Within r2SCAN+rVV10, the (1 0 0) surface of Cs4Au intermetallic (Cmmm, no. 65) is found to have a surface formation energy of 0.1 J/m2.
Within r2SCAN+rVV10, the (1 1 0) surface of BaAu2Bi2 intermetallic (P2_1/m, no. 11) is found to have a surface formation energy of 0.6 J/m2.
Within r2SCAN meta-GGA, the (21-31) surface of LaRhIn intermetallic (P-62m, no. 189) is found to have a surface formation energy of 1.0 J/m2.
The (331) surface of Y7MoNi8Bi8 (F-43m) was studied in r2SCAN meta-GGA, where its surface formation energy equals 1.1 J/m2.